DFT results

tetragonal Sr₂MgAu₄Ga₃ (P4̄m2, No. 115) by r2SCAN → 400–700 nm absorption cross section per volume of a sphere in water in the small-particle limit 25 μm²/μm³, 700–1350 nm absorption cross section per volume of a sphere in water in the small-particle limit 5.0 μm²/μm³